With r2SCAN+rVV10, we obtain for PtC (P-1) a mean atomic volume of 12.0 Å³/atom.
Calculations on Bi2Zn2Mn3In4Te8 (C2) with r2SCAN+rVV10 yield a mean atomic volume of 32.9 Å³/atom.